DFT results

Ge$_{22}$Sb$_{20}$Te$_{33}$Se$_{25}$ glass / r2SCAN+rVV10 (remark: a learned potential made the glass) / vibrational specific heat (harmonic, T = 100 K) 0.191 kJ/(kg K) / vibrational specific heat (harmonic, T = 150 K) 0.216 kJ/(kg K) / vibrational specific heat (harmonic, T = 200 K) 0.227 kJ/(kg K) / vibrational specific heat (harmonic, T = 250 K) 0.233 kJ/(kg K) / vibrational specific heat (harmonic, T = 300 K) 0.236 kJ/(kg K) / vibrational specific heat (harmonic, T = 400 K) 0.239 kJ/(kg K)
Si$_{62}$B$_{18}$H$_{15}$C$_5$ glass (ρ = 2.402 g/cm³) / r2SCAN+rVV10 (remark: a learned potential made the glass) / vibrational specific heat (harmonic, T = 500 K) 1.01 kJ/(kg K) / vibrational specific heat (harmonic, T = 600 K) 1.06 kJ/(kg K)
Si$_{89}$H$_{11}$ glass (ρ = 2.263 g/cm³) / r2SCAN+rVV10 (remark: a learned potential made the glass) / vibrational specific heat (harmonic, T = 100 K) 0.299 kJ/(kg K) / vibrational specific heat (harmonic, T = 150 K) 0.467 kJ/(kg K) / vibrational specific heat (harmonic, T = 200 K) 0.596 kJ/(kg K) / vibrational specific heat (harmonic, T = 250 K) 0.688 kJ/(kg K) / vibrational specific heat (harmonic, T = 300 K) 0.752 kJ/(kg K) / vibrational specific heat (harmonic, T = 400 K) 0.831 kJ/(kg K)
glassy Fe$_{70}$P$_{17}$C$_7$B$_6$ / r2SCAN (remark: a learned potential made the glass) / vibrational specific heat (harmonic, T = 500 K) 0.514 kJ/(kg K) / vibrational specific heat (harmonic, T = 600 K) 0.523 kJ/(kg K)
10TiO$_2$–90TeO$_2$ glass (mol%) / r2SCAN+rVV10 (remark: a learned potential made the glass) / vibrational specific heat (harmonic, T = 500 K) 0.445 kJ/(kg K) / vibrational specific heat (harmonic, T = 600 K) 0.459 kJ/(kg K)
amorphous Cu59B21Pd13Zr7 / r2SCAN (remark: a learned potential made the glass) / vibrational specific heat (harmonic, T = 500 K) 0.397 kJ/(kg K) / vibrational specific heat (harmonic, T = 600 K) 0.402 kJ/(kg K)
Ge$_{31}$Ga$_{11}$Se$_{48}$Te$_{10}$ glass / r2SCAN+rVV10 (remark: a learned potential made the glass) / vibrational specific heat (harmonic, T = 100 K) 0.216 kJ/(kg K) / vibrational specific heat (harmonic, T = 150 K) 0.257 kJ/(kg K) / vibrational specific heat (harmonic, T = 200 K) 0.277 kJ/(kg K) / vibrational specific heat (harmonic, T = 250 K) 0.287 kJ/(kg K) / vibrational specific heat (harmonic, T = 300 K) 0.294 kJ/(kg K) / vibrational specific heat (harmonic, T = 400 K) 0.300 kJ/(kg K)
41.7Ta$_2$O$_5$–25Bi$_2$O$_3$–33.3TiO$_2$ glass (mol%) / r2SCAN+rVV10 (remark: a learned potential made the glass) / vibrational specific heat (harmonic, T = 100 K) 0.136 kJ/(kg K) / vibrational specific heat (harmonic, T = 150 K) 0.195 kJ/(kg K) / vibrational specific heat (harmonic, T = 200 K) 0.240 kJ/(kg K) / vibrational specific heat (harmonic, T = 250 K) 0.274 kJ/(kg K) / vibrational specific heat (harmonic, T = 300 K) 0.299 kJ/(kg K) / vibrational specific heat (harmonic, T = 400 K) 0.332 kJ/(kg K)
glassy Fe$_{54}$Ni$_{18}$P$_{18}$B$_{10}$ / r2SCAN (remark: a learned potential made the glass) / vibrational specific heat (harmonic, T = 100 K) 0.246 kJ/(kg K) / vibrational specific heat (harmonic, T = 150 K) 0.344 kJ/(kg K) / vibrational specific heat (harmonic, T = 200 K) 0.402 kJ/(kg K) / vibrational specific heat (harmonic, T = 250 K) 0.438 kJ/(kg K) / vibrational specific heat (harmonic, T = 300 K) 0.461 kJ/(kg K) / vibrational specific heat (harmonic, T = 400 K) 0.487 kJ/(kg K)
amorphous C72Si21H7 at 1.979 g/cm³ / r2SCAN+rVV10 (remark: a learned potential made the glass) / vibrational specific heat (harmonic, T = 500 K) 1.16 kJ/(kg K) / vibrational specific heat (harmonic, T = 600 K) 1.27 kJ/(kg K)
82.1SnO$_2$–15.4HfO$_2$–2.6In$_2$O$_3$ glass (mol%) / r2SCAN+rVV10 (remark: a learned potential made the glass) / vibrational specific heat (harmonic, T = 100 K) 0.145 kJ/(kg K) / vibrational specific heat (harmonic, T = 150 K) 0.218 kJ/(kg K) / vibrational specific heat (harmonic, T = 200 K) 0.276 kJ/(kg K) / vibrational specific heat (harmonic, T = 250 K) 0.319 kJ/(kg K) / vibrational specific heat (harmonic, T = 300 K) 0.351 kJ/(kg K) / vibrational specific heat (harmonic, T = 400 K) 0.392 kJ/(kg K)
amorphous Hf78Al22 oxide / r2SCAN+rVV10 (remark: a learned potential made the glass) / vibrational specific heat (harmonic, T = 500 K) 0.363 kJ/(kg K) / vibrational specific heat (harmonic, T = 600 K) 0.377 kJ/(kg K)
amorphous Ge39Ga30Se31 / r2SCAN+rVV10 (remark: a learned potential made the glass) / vibrational specific heat (harmonic, T = 500 K) 0.331 kJ/(kg K) / vibrational specific heat (harmonic, T = 600 K) 0.333 kJ/(kg K)
Ge$_{14}$Se$_{48}$Te$_{38}$ glass / r2SCAN+rVV10 (remark: a learned potential made the glass) / vibrational specific heat (harmonic, T = 500 K) 0.254 kJ/(kg K) / vibrational specific heat (harmonic, T = 600 K) 0.256 kJ/(kg K)
Si$_{75}$N$_{25}$ glass (ρ = 2.549 g/cm³) / r2SCAN+rVV10 (remark: a learned potential made the glass) / vibrational specific heat (harmonic, T = 500 K) 0.874 kJ/(kg K) / vibrational specific heat (harmonic, T = 600 K) 0.911 kJ/(kg K)
amorphous Hf71Al22Ti7 oxide / r2SCAN+rVV10 (remark: a learned potential made the glass) / vibrational specific heat (harmonic, T = 500 K) 0.382 kJ/(kg K) / vibrational specific heat (harmonic, T = 600 K) 0.396 kJ/(kg K)